First-principles data

At the PBEsol level, YZn3C2 in P6/mmm shows an E_form of 0.59 eV atom⁻¹.